Calculated properties

[rev-vdW-DF2] HN(CH3)2 adsorbed on the Al/Ni termination of NiAl(110): adsorption-induced change in zero-point energy = 0.07 eV, net charge of the adsorbed species by Bader analysis = -0.09 e, adsorption-induced work function shift Δφ for a surface area of 0.94 nm² per adsorbate = -1.14 eV, upper end of the adsorbate's harmonic vibrational spectrum = 3266 1/cm
[PBEsol on r2SCAN+rVV10 geometries] Sc/Ta-substituted SrHfO3 in the perovskite structure (1 Hf-site Sc and 1 Hf-site Ta per 8 f.u.), stress-free P-1 structure, most stable ordering found, pseudocubic frame with a ≤ b ≤ c (remark: not checked against measurements): a-axis Born effective charge averaged over the Ta atoms = 6.79 e, mean Born effective charge Z*bb of Ta = 6.90 e, avg. Ta Born effective charge (BEC, cc component) = 7.02 e, a-axis Born effective charge averaged over the Sc atoms = 4.52 e, mean Born effective charge Z*bb of Sc = 4.49 e, avg. Sc Born effective charge (BEC, cc component) = 4.55 e
[r2SCAN with half a core hole] amorphous InGaZnO_x (In/Ga/Zn molar ratio 1/3/2), O atom (neighbours Zn at 2.00 Å (which has 5 O), Ga at 2.00 Å (5 O), Zn at 2.01 Å (4 O), Zn at 2.04 Å (5 O)), lower-energy rearrangement of defect-free quenched sample 4, with a broadening of 1 eV, photon energies calibrated to the peak measured for ZnO (remark: such values missed their lab check; a learned potential made the glass): E_onset (O K-edge, σ = 0.25 Mb) = 532.11 eV, absorption-weighted mean photon energy ⟨E⟩ at the O K edge from 528 to 548 eV = 539.20 eV, O K-edge XANES peak energy (peak 1 of 3) = 534.8 eV, O K-edge photoabsorption peak location (no. 2 of 3) = 537.3 eV, E_peak (O K-edge absorption, peak 3 of 3) = 540.2 eV
[HSE06 on r2SCAN geometries] low-density non-crystalline InGaZnO4 (mass density 5.24 g/cm³), O atom (bonded to 1 In, 1 Ga and 1 Zn at 1.88 to 2.06 Å), quenched sample no. 3, free of defects (remark: such values missed their lab check; a learned potential made the glass): ¹⁷O NMR quadrupolar coupling parameter C_Q = -4.74 MHz
[PBEsol ΔSCF on r2SCAN+rVV10 geometries] α-cristobalite SiO2(101) with 4.9 single silanols per nm², C atom (in C8H22HfN3; bonded to 3 H and C; one of 4 alike) of the adsorbed product of the step O-Hf(NEt2)3* + NH3 → O-Hf(NH2)(NEt2)2* + HNEt2 (earlier: Hf(NEt2)4 binds at O-H and loses NEt2 as HNEt2), coverage 0.61 per nm² (remark: its lab check passed, but had no case like this; the product may have lower forms): C 1s core ionization energy (relative to the vacuum level of the surface with no adsorbate, calibrated using one experimental peak) = 289.90 eV
[ωB97M-V//ωB97X-D3(BJ)] gas-phase dissociation IrCp(thf) → IrCp + THF, thf: tetrahydrofuran (remark: not checked against measurements; a ground state's spin is unsure): bond dissociation energy at 0 K = 1.21 eV
[LAK + Landauer transport] C11b MoSi2 (112)[1-10] symmetric tilt GB with Ni on Mo sites, with 1.22 solute atoms per square nanometre (remark: the same calculation in r2SCAN missed its lab check on pure metals' clean boundaries; the functionals differ widely on the added resistance; may not be converged; sensitive to the cell, as the crystal has few channels): excess specific resistance relative to the clean boundary = 5 fΩ m², resistance–area product (RA) = 21.4 fΩ m², R̄ = 71.3 %, Landauer conductance per unit cross-sectional area = 0.03338 ×10¹⁵ S/m²
[r2SCAN on HSE06 geometries] 4H-SiC [P6_3mc], interstitial Fe atom (Fe_i), 4H polytype, charge +1, spin 3/2, about C3v symmetry, nucleus: Fe with 6 C at 2.08 to 2.37 Å and 6 Si at 2.15 to 2.48 Å, part of the defect and with the most spin (remark: transition-metal guests' couplings missed their lab check; the orbital term is left out, and may be large): ⁵⁷Fe Fermi contact coupling = -12.7 MHz, axial component T of the ⁵⁷Fe hyperfine tensor (A∥ = a_iso + 2T) = 2.88 MHz
[rev-vdW-DF2] cyclo[C(O)CCHCHCHCHCHCH] surface species on copper (111): minimum adsorbate–surface O–Cu distance = 2.02 Å, minimum adsorbate–surface C–Cu distance = 2.01 Å, oxygen–carbon bond length in the adsorbate = 1.34 Å, r_max(C–C), adsorbate-internal bonds = 1.47 Å
[r2SCAN ΔSCF] m-HfO2(010) between two W(110) contacts (5.6 extra O/nm²), O atom (bonded to 3 W at 2.21 to 2.40 Å and 2 Hf at 2.29 to 2.36 Å; 1.5 Å into the monoclinic HfO2(010) from the electrode's outer plane) in a stack (remark: atoms' shifts narrowly missed their lab check; one small model of the interface; the shift's zero is unsure by a few tenths of an eV): O 1s BE shift (reference: mean peak position in monoclinic HfO2(010), 3–5.5 Å from the metal) = 0.16 eV
[ωB97X-V] gaseous RuO3(OSiH2OSiH2OH)(OH) (remark: a species has a lower, rearranged form): dipole moment μ = 1.44 D
[r2SCAN+rVV10] Al0.75Sc0.25N (wurtzite, anion-site occupancy: C 2.08%, O 2.08%), zero pressure, one Al36Sc12CN46O SQS: average Bader charge of Al = 2.49 e, average Bader charge of Sc = 1.89 e, average Bader charge of N = -2.35 e, average Bader charge of O = -1.63 e, average Bader charge of C = -2.82 e